Task: estimate the r2SCAN meta-GGA result for the (10-17) surface of ScIn3O6 (space group R3, no. 146).
Answer: surface energy 1.5 J/m²

Q: What does r2SCAN+rVV10 give for the (22-1) surface of vanadium dioxide (VO2) (space group P21/c, no. 14)?
A: The surface energy is 0.9 J/m².

Task: estimate the r2SCAN+rVV10 result for the (100) surface of SrNb2Se4 (space group Pbcn, no. 60).
Answer: surface energy 0.9 J/m²

Q: What does r2SCAN+rVV10 give for the (211) surface of Li2MgSnSe4 (space group I-42m, no. 121)?
A: The surface energy is 0.7 J/m².

Q: What does r2SCAN meta-GGA give for the (111) surface of YPd (space group Cmcm, no. 63)?
A: The surface energy is 1.1 J/m².

Q: What does r2SCAN+rVV10 give for the (104) surface of BaMg2Bi2 (space group I4/mmm, no. 139) (remark: may be polar)?
A: The surface energy is 0.6 J/m².

Task: estimate the r2SCAN meta-GGA result for the (110) surface of MnIrTe (space group F-43m, no. 216).
Answer: surface energy 0.9 J/m²

Task: estimate the DFT (PBEsol) result for the (100) surface of BaNi2P4 (space group Cccm, no. 66) (spin polarisation off).
Answer: surface energy 0.8 J/m²

Q: What does r2SCAN+D4 give for the (001) surface of Ta2Sb3S4 (space group P-1, no. 2)?
A: The surface energy is 0.1 J/m².

Q: What does r2SCAN+U give for the (103) surface of CuBO2 (space group I-42d, no. 122)?
A: The surface energy is 0.7 J/m².

Task: estimate the r2SCAN meta-GGA result for the (01-15) surface of magnesium hafnate (MgHfO3) (space group R3c, no. 161).
Answer: surface energy 1.9 J/m²

Task: estimate the r2SCAN+rVV10 result for the (133) surface of Cs2AgAsTe4 (space group Fddd, no. 70).
Answer: surface energy 0.2 J/m²